{"formula": "Li₂CeHfSe₄", "sg": "No. 10", "xc": "r2SCAN", "main component Vzz of the EFG tensor at Hf [×10²¹ V/m²]": 5.58, "asymmetry parameter of the electric field gradient at Hf": 0.97, "magnitude of the Hf quadrupole coupling constant [MHz]": 454, "frequency of the uppermost Hf NQR line [MHz]": 87.6}
{"formula": "PdCuZnAl", "sg": "No. 99", "xc": "r2SCAN", "main component Vzz of the EFG tensor at Pd [×10²¹ V/m²]": 0.82, "asymmetry parameter of the electric field gradient at Pd": 0.00, "magnitude of the Pd quadrupole coupling constant [MHz]": 13.1, "frequency of the uppermost Pd NQR line [MHz]": 3.92, "main component Vzz of the EFG tensor at Cu [×10²¹ V/m²]": -0.93, "asymmetry parameter of the electric field gradient at Cu": 0.00}